* LaY₂Ge₄ (Immm, orthorhombic): phonons alone in PBEsol, at 300 K electronic mean free path ℓ at T = 300 K 7.2 nm
* Ta2V2C3 (C2/m), (201) surface: r²SCAN surface energy σ 2.31 J/m²
* YCu₂Sb₂ (Cmcm, orthorhombic): r2SCAN+rVV10 cell volume per atom 20.3 Å^3/atom
* TaCo₃ (R3̄m, rhombohedral): r²SCAN crystal density 12.54 g/cm^3, energy relative to competing phases 21 meV per atom, E_coh 5.62 eV atom⁻¹, D(EF) 0.75 per eV per atom; vs expt.: TaCo3 (α, Cu3Au type, Pm-3m): density 12.25 g/cm³ (X-ray density, metastable phase, X-ray diffraction)